| Crystal | Space group | Functional | Remark | Enthalpy of formation [eV per atom] | measured |
|---|---|---|---|---|---|
| Cu3Ta | P-6m2 | MACE-MPA-0 (machine-learned potential) | - | 0.17 | - |
| In2HgCu2S5 | Cm | PBEsol+D3 | - | -0.61 | - |
| CaFe2Al3 | P4/mmm | DFT-r2SCAN | - | -0.15 | - |
| Sn2AuSb | R3m | PET-OMAD-S (machine-learned potential) | - | -0.04 | - |
| ZnHg4S3Se2 | R3m | DFT-r2SCAN | - | -0.35 | - |
| CdSb2PbO6 | R3 | SevenNet-l3i5 (machine-learned potential) | - | -1.09 | - |
| SnZnCuRu | F-43m | MACE-MPA-0 (machine-learned potential) | - | 0.02 | - |
| CoAs | Pnma | DFT-r2SCAN | - | -0.20 | formation enthalpy = -13.6 kcal/mol (CoP type, 298 K) |
| HfZrSnC | P-3m1 | PET-OMat-S (machine-learned potential) | - | -0.83 | - |
| V2HfCN2 | I4mm | DFT-PBEsol | - | -1.13 | - |
| GaIr3Ti2 | P4/mmm | DFT-PBEsol | - | -0.70 | - |
| AgIrBa2C | P4/mmm | DFT-PBEsol | - | -0.12 | - |
| Ti3N4 | R-3m | DFT (LDA) | - | -1.93 | - |
| GaIrRuTi | F-43m | DFT (LDA) | - | -0.79 | - |
| CaTaNO2 | P4mm | DFT-PBEsol | - | -2.43 | - |
| Sr2SeH2 | I4/mmm | DFT-r2SCAN | - | -1.30 | - |
| C3Si5 | R3m | SCAN | doubtful: it includes the strain energy of another functional's geometry | 0.03 | - |
| AgCu3 | P-6m2 | WC | - | 0.11 | - |
| Hg4S3Se | Cm | DFT-r2SCAN | - | -0.23 | - |
| IrRuSrO6 | P312 | DFT-HSE06 | doubtful: it includes the strain energy of another functional's geometry | -1.36 | - |
| PdZnP | F-43m | MACE-MPA-0 (machine-learned potential) | - | -0.22 | - |
| ZnBeMg2Se4 | I-42m | mBEEF | - | -1.08 | - |
| Pb6STe5 | P-3m1 | DFT-PBEsol | - | -0.40 | - |
| SnGaZn2Pd4 | P4/mmm | PET-OMAD-S (machine-learned potential) | - | -0.56 | - |